r²SCAN+rVV10 run on freestanding (101)-oriented Hf0.5Zr0.5O2 thin film 8 cation layers thick, cut from the ferroelectric orthorhombic Pca2_1 phase, polar axis c, Hf and Zr in alternate planes, with 2 H2O taken up on each face per 37 Å² cell (remark: not checked against measurements; it may have no barrier to the lower form; only metastable) finished: expansion (+) or contraction (−) of the 7–8 cation layer spacing relative to bulk (numbering starts at the face the polarization points toward) = -5.4 %